Calculated properties

An ordered monolayer of the phosphonic acid C12H27O3P (R-PO(OH)2 → RPO3H* + ½ H2, R = dodecyl) on bare CoSi2(111), ending in a Si-Co-Si trilayer (3.28 molecules per nm², 2 per cell) was studied in BEEF-vdW on rev-vdW-DF2 geometries (remark: not checked against measurements), where its energy of reaction per attached molecule starting from the unfunctionalised substrate and the gas (negative if downhill) equals -2.45 eV and its φ (uncoated substrate) equals 5.37 eV.

An ordered monolayer of the carboxylic acid C7H5F9O2 (R-COOH → RCOO* + ½ H2, R = 1H,1H,2H,2H-perfluorohexyl) on bare Ta(110) (3.72 molecules per nm², 2 per cell) was studied in rev-vdW-DF2 (remark: not checked against measurements; a carboxylate has bent over, and binds through its carbon too), where its energy of reaction per attached molecule starting from the unfunctionalised substrate and the gas (negative if downhill) equals -3.87 eV and its area-normalised energy of reaction between the uncoated substrate and the vapour (negative when exothermic) equals -14.4 eV/nm².

Within BEEF-vdW on rev-vdW-DF2 geometries, an ordered monolayer of the thiol C6H5F9S (R-SH → RS* + ½ H2, R = 1H,1H,2H,2H-perfluorohexyl) on bare Rh(111) (2.3 molecules per nm², 1 per cell) (remark: not checked against measurements) is found to have an energy of reaction per attached molecule starting from the unfunctionalised substrate and the gas (negative if downhill) of -1.89 eV and a φ (uncoated substrate) of 5.36 eV.

An ordered monolayer of the thiol C11H24S (R-SH → RS* + ½ H2, R = undecyl) on bare RuAl(110) (3.19 molecules per nm², 2 per cell) was studied in r2SCAN+rVV10 on rev-vdW-DF2 geometries (remark: not checked against measurements; r2SCAN+rVV10's magnetism here may be an artefact), where its energy of reaction per attached molecule starting from the unfunctionalised substrate and the gas (negative if downhill) equals -3.08 eV and its φ (uncoated substrate) equals 4.82 eV.

Within r2SCAN+rVV10 on rev-vdW-DF2 geometries, an ordered monolayer of the thiol C6H5F9S (R-SH → RS* + H*, R = 1H,1H,2H,2H-perfluorohexyl, H* on a surface anion) on adsorbate-free rutile-type SnO2(110) (1.86 molecules per nm², 2 per cell) (remark: not checked against measurements; sensitive to the slab's thickness) is found to have an energy of reaction per attached molecule starting from the unfunctionalised substrate and the gas (negative if downhill) of -2.68 eV.

Within BEEF-vdW on rev-vdW-DF2 geometries, an ordered monolayer of the thiol C11H24S (R-SH → RS* + ½ H2, R = undecyl) on clean Al(111) (4.15 molecules per nm², 2 per cell) (remark: not checked against measurements; a thicker slab binds a little more weakly) is found to have an energy of reaction per attached molecule starting from the unfunctionalised substrate and the gas (negative if downhill) of -1.72 eV.

Within r2SCAN+rVV10 on rev-vdW-DF2 geometries, an ordered monolayer of the thiol C10H5F17S (R-SH → RS* + ½ H2, R = 1H,1H,2H,2H-perfluorodecyl) on tetragonal W2N of β-Mo2N type, bare (001) surface (2.73 molecules per nm², 1 per cell) (remark: not checked against measurements; the uncoated surface has a lower, rebuilt form) is found to have an energy of reaction per attached molecule starting from the unfunctionalised substrate and the gas (negative if downhill) of -3.21 eV.

An ordered monolayer of the phosphonic acid C8H19O3P (R-PO(OH)2 → RPO3H* + ½ H2, R = octyl) on bare Pt(111) (3.75 molecules per nm², 1 per cell) was studied in optB88-vdW on rev-vdW-DF2 geometries (remark: not checked against measurements), where its energy of reaction per attached molecule starting from the unfunctionalised substrate and the gas (negative if downhill) equals -1.83 eV.

Within r2SCAN+rVV10 on rev-vdW-DF2 geometries, an ordered monolayer of the phosphonic acid C10H6F17O3P (R-PO(OH)2 → RPO3H* + H*, R = 1H,1H,2H,2H-perfluorodecyl, H* on a surface anion) on adsorbate-free rutile-type GeO2(110) (3.74 molecules per nm², 2 per cell) (remark: not checked against measurements; sensitive to the slab's thickness; a proton has passed between the heads, so the equation gives their average form) is found to have an energy of reaction per attached molecule starting from the unfunctionalised substrate and the gas (negative if downhill) of -3.73 eV.

Within rev-vdW-DF2, an ordered monolayer of the thiol C7H8S (R-SH → RS* + ½ H2, R = benzyl) on clean Cu(100) (3.94 molecules per nm², 2 per cell) (remark: not checked against measurements; without the metal adatoms that real thiolates bind) is found to have an energy of reaction per attached molecule starting from the unfunctionalised substrate and the gas (negative if downhill) of -1.85 eV and an area-normalised energy of reaction between the uncoated substrate and the vapour (negative when exothermic) of -7.3 eV/nm².

An ordered monolayer of the alcohol C18H38O (R-OH → RO* + H*, R = octadecyl, H* on a surface anion) on bare MgO(100) (3.25 molecules per nm², 2 per cell) was studied in optB88-vdW on rev-vdW-DF2 geometries (remark: not checked against measurements; protons moved, so the layer isn't quite the equation's product), where its energy of reaction per attached molecule starting from the unfunctionalised substrate and the gas (negative if downhill) equals -2.83 eV.

Within optB88-vdW on rev-vdW-DF2 geometries, an ordered monolayer of the amine C8H19N (R-NH2 → RNH2*, R = octyl) on adsorbate-free NiAl(110) (4.33 molecules per nm², 1 per cell) (remark: not checked against measurements) is found to have an energy of reaction per attached molecule starting from the unfunctionalised substrate and the gas (negative if downhill) of -1.61 eV.

An ordered monolayer of the sulfonic acid C6H6O3S (R-SO3H → RSO3* + H*, R = phenyl, H* on a surface anion) on pristine (010) surface of β-Ga2O3 (4.37 molecules per nm², 3 per cell) was studied in optB88-vdW on rev-vdW-DF2 geometries (remark: not checked against measurements; the uncoated surface has a lower, rebuilt form), where its energy of reaction per attached molecule starting from the unfunctionalised substrate and the gas (negative if downhill) equals -3.06 eV.

An ordered monolayer of the thiol C12H26S (R-SH → RS* + ½ H2, R = dodecyl) on clean Ni(111) (4.81 molecules per nm², 1 per cell) was studied in BEEF-vdW on rev-vdW-DF2 geometries (remark: not checked against measurements), where its energy of reaction per attached molecule starting from the unfunctionalised substrate and the gas (negative if downhill) equals -1.97 eV and its φ (uncoated substrate) equals 5.28 eV.

An ordered monolayer of the phosphonic acid C4H11O3P (R-PO(OH)2 → RPO3H* + H*, R = butyl, H* on a surface anion) on adsorbate-free GaN(10-10) (2.43 molecules per nm², 2 per cell) was studied in rev-vdW-DF2 (remark: not checked against measurements; protons moved, so the layer isn't quite the equation's product), where its energy of reaction per attached molecule starting from the unfunctionalised substrate and the gas (negative if downhill) equals -5.35 eV and its area-normalised energy of reaction between the uncoated substrate and the vapour (negative when exothermic) equals -13.0 eV/nm².

Within BEEF-vdW on rev-vdW-DF2 geometries, an ordered monolayer of the carboxylic acid C13H23F3O2 (R-COOH → RCOO* + ½ H2, R = 12,12,12-trifluorododecyl) on clean Ir(111) (4.49 molecules per nm², 2 per cell) (remark: not checked against measurements; a thicker slab probably binds a little more strongly) is found to have an energy of reaction per attached molecule starting from the unfunctionalised substrate and the gas (negative if downhill) of -1.22 eV.

Within r2SCAN+rVV10 on rev-vdW-DF2 geometries, an ordered monolayer of the carboxylic acid C12H25NO2 (R-COOH → RCOO* + ½ H2, R = 11-aminoundecyl) on clean Mo(110) (4.09 molecules per nm², 2 per cell) (remark: not checked against measurements; a carboxylate has bent over, and binds through its carbon too) is found to have an energy of reaction per attached molecule starting from the unfunctionalised substrate and the gas (negative if downhill) of -3.41 eV.

An ordered monolayer of the phosphonic acid C11H23O3P (R-PO(OH)2 → RPO3H* + ½ H2, R = undec-10-enyl) on adsorbate-free TiN(100) (3.2 molecules per nm², 2 per cell) was studied in r2SCAN+rVV10 on rev-vdW-DF2 geometries (remark: not checked against measurements), where its energy of reaction per attached molecule starting from the unfunctionalised substrate and the gas (negative if downhill) equals -4.13 eV and its φ (uncoated substrate) equals 2.79 eV.

An ordered monolayer of the phosphonic acid C12H11O3P (R-PO(OH)2 → RPO3H* + ½ H2, R = biphenyl-4-yl) on clean Co(0001) (4.76 molecules per nm², 2 per cell) was studied in rev-vdW-DF2 (remark: not checked against measurements), where its energy of reaction per attached molecule starting from the unfunctionalised substrate and the gas (negative if downhill) equals -2.20 eV, its area-normalised energy of reaction between the uncoated substrate and the vapour (negative when exothermic) equals -10.5 eV/nm² and its φ (uncoated substrate) equals 5.23 eV.

Within optB88-vdW on rev-vdW-DF2 geometries, an ordered monolayer of the aminosilane C14H16F17NSi (O-H* + R-SiMe2(NMe2) → O-SiMe2R* + HNMe2, R = 1H,1H,2H,2H-perfluorodecyl) on hydroxylated wurtzite ZnO(0001), with 5.6 bridging OH per nm² (2.22 molecules per nm², 2 per cell) (remark: not checked against measurements; the polar slab has an unscreened field) is found to have an energy of reaction per attached molecule starting from the unfunctionalised substrate and the gas (negative if downhill) of -1.95 eV.

Within BEEF-vdW on rev-vdW-DF2 geometries, an ordered monolayer of the alcohol C12H26O (R-OH → RO* + ½ H2, R = dodecyl) on clean Au(111) (3.92 molecules per nm², 2 per cell) (remark: not checked against measurements; without the herringbone reconstruction) is found to have an energy of reaction per attached molecule starting from the unfunctionalised substrate and the gas (negative if downhill) of 0.48 eV and a φ (uncoated substrate) of 5.39 eV.

Within optB88-vdW on rev-vdW-DF2 geometries, an ordered monolayer of the phosphonic acid C6H2F5O3P (R-PO(OH)2 → RPO3H* + H*, R = pentafluorophenyl, H* on a surface anion) on adsorbate-free AlN(10-10) (3.24 molecules per nm², 2 per cell) (remark: not checked against measurements; protons moved, so the layer isn't quite the equation's product) is found to have an energy of reaction per attached molecule starting from the unfunctionalised substrate and the gas (negative if downhill) of -7.35 eV.

An ordered monolayer of the sulfonic acid C18H38O3S (R-SO3H → RSO3* + H*, R = octadecyl, H* on a surface anion) on bare tetragonal SrTiO3(001), TiO2-ended (2.2 molecules per nm², 2 per cell) was studied in rev-vdW-DF2 (remark: not checked against measurements), where its energy of reaction per attached molecule starting from the unfunctionalised substrate and the gas (negative if downhill) equals -3.96 eV and its area-normalised energy of reaction between the uncoated substrate and the vapour (negative when exothermic) equals -8.7 eV/nm².

An ordered monolayer of the amine C18H39N (R-NH2 → RNH2*, R = octadecyl) on clean Pd(111) (4.36 molecules per nm², 2 per cell) was studied in r2SCAN+rVV10 on rev-vdW-DF2 geometries (remark: not checked against measurements; r2SCAN+rVV10's magnetism here may be an artefact), where its energy of reaction per attached molecule starting from the unfunctionalised substrate and the gas (negative if downhill) equals -2.50 eV and its φ (uncoated substrate) equals 5.34 eV.